## pristine anatase TiO2(101), ordered monolayer of the carboxylic acid C8H8O2 (R-COOH → RCOO* + H*, R = benzyl, H* on a surface anion), 3.45 molecules per nm², 2 per cell
r2SCAN+rVV10 on rev-vdW-DF2 geometries results
remark: not checked against measurements
energy of reaction per attached molecule starting from the unfunctionalised substrate and the gas (negative if downhill): -1.94 eV

## ZrN [Fm-3m], in shear on (110) along [1-10], other stresses relaxed
DFT-r2SCAN results
change in volume when sheared to 1.4% strain: 0.0 %
change in volume when sheared to 3.5% strain: 0.2 %
change in volume when sheared to 7% strain: 0.8 %
change in volume when sheared to 10.5% strain: 1.7 %